Calculated properties

We ran HSE06 on luzonite-type In$_{0.25}$Ga$_{0.75}$N and found that its formation enthalpy is -0.35 eV per atom. We ran r2SCAN on LaNi$_2$AsN (Cmcm) and found that its formation enthalpy is -0.83 eV per atom.